Computed values

When Li3BiBrCl5 (P1) is calculated with PBEsol, for one domain at 0 K, the size of the longitudinal piezoelectric coefficient d along c is 3.8 pC/N.
We ran r²SCAN, for one domain at 0 K on orthorhombic Li₃H₂F (Cmc2₁) and found that its size of the longitudinal piezoelectric coefficient d along c is 101.2 pC/N.
When KNa(IO3)2 (R3) is calculated with r²SCAN, for one domain at 0 K, the size of the longitudinal piezoelectric coefficient d along c is 50.2 pC/N.
We ran r²SCAN+rVV10, for one domain at 0 K on hexagonal Ba₂CaCl₆ (P6̄2m) and found that its size of the longitudinal piezoelectric coefficient d along c is 0.0 pC/N.
When orthorhombic NaAlF₄ (Cmcm) is calculated with a symmetry test for piezoelectricity, the size of the longitudinal piezoelectric coefficient d along c is 0.0 pC/N, the largest coupling of a longitudinal thickness vibration is 0.0 %, the largest longitudinal piezoelectric strain coefficient is 0.0 pC/N, the largest longitudinal piezoelectric stress coefficient is 0.00 C/m², the largest transverse coefficient e31,f of a clamped film is 0.00 C/m² and the largest longitudinal piezoelectric voltage coefficient is 0 mV m/N.
When rhombohedral K₃(CO₃)F (R3m) is calculated with r²SCAN, for one domain at 0 K, the size of the longitudinal piezoelectric coefficient d along c is 16.3 pC/N.
When tetragonal NaAlSiO₄ (I4̄) is calculated with PBEsol, for one domain at 0 K, the size of the longitudinal piezoelectric coefficient d along c is 0.0 pC/N.
We ran r²SCAN, for one domain at 0 K on Li3VS4 (P-43m) and found that its size of the longitudinal piezoelectric coefficient d along c is 0.0 pC/N.